DFT results

Formula	Symmetry	System	Method	Remark	Result
zinc-blende GaAs	F-43m	Sb on Ga's site, neutral	r²SCAN	rough, as its electronic state depends on the k-points	on-site force constant of Sb (softest direction) 8.2 eV/Å²; on-site force constant of Sb (intermediate direction) 8.4 eV/Å²; on-site force constant of Sb (stiffest direction) 8.4 eV/Å²
bixbyite In₂O₃	Ia3̄, #206	antimony substitutional on indium, In site with S₆ symmetry, charge state +2	PBEsol	-	on-site force constant of Sb (softest direction) 24.7 eV/Å²; on-site force constant of Sb (intermediate direction) 34.1 eV/Å²; on-site force constant of Sb (stiffest direction) 34.1 eV/Å²
alpha-Al2O3	R-3c	Sb on Al's site, neutral	r²SCAN	-	on-site force constant of Sb (softest direction) 17.1 eV/Å²; on-site force constant of Sb (intermediate direction) 24.4 eV/Å²; on-site force constant of Sb (stiffest direction) 24.4 eV/Å²
ZB InP	-	antimony substitutional on indium, charge state +2	PBEsol	-	on-site force constant of Sb (in any direction) 11.1 eV/Å²
zinc blende BP	F4̄3m, #216	antimony substitutional on boron, charge state +2	PBEsol	from a small supercell, whose images affect the defect strongly	on-site force constant of Sb (in any direction) 22.6 eV/Å²
alpha-Ga₂O₃	-	antimony substitutional on gallium, charge-neutral	PBEsol	-	on-site force constant of Sb (softest direction) 13.6 eV/Å²; on-site force constant of Sb (intermediate direction) 18.0 eV/Å²; on-site force constant of Sb (stiffest direction) 18.0 eV/Å²
cubic diamond (C)	-	substitutional antimony atom, charge-neutral, 1 unpaired spin	PBEsol	rough, as its electronic state depends on the k-points; the force constants are rough; sensitive to a small gap between the defect's levels	on-site force constant of Sb (softest direction) 47.9 eV/Å²; on-site force constant of Sb (intermediate direction) 58.3 eV/Å²; on-site force constant of Sb (stiffest direction) 58.3 eV/Å²
wurtzite AlN	-	antimony substitutional on aluminum, charge-neutral	r²SCAN	-	on-site force constant of Sb (softest direction) 18.3 eV/Å²; on-site force constant of Sb (intermediate direction) 19.2 eV/Å²; on-site force constant of Sb (stiffest direction) 19.2 eV/Å²
diamond cubic Si	-	substitutional antimony atom, charge state +1	r²SCAN	-	on-site force constant of Sb (in any direction) 12.9 eV/Å²
GaSb-I	-	-	r²SCAN	-	on-site force constant of Sb (in any direction) 9.4 eV/Å²